First-principles data

Within PET-MAD-S 1.6 (machine-learned potential), Ga4ScLuS8 (space group C2/m, monoclinic) (remark: without LO-TO splitting) is found to have a top zone-centre optical mode of 335 cm^-1.
Within SOGGA11, TiSi2C3 (space group P6_3mc, hexagonal) (remark: without LO-TO splitting) is found to have a top zone-centre optical mode of 869 cm^-1.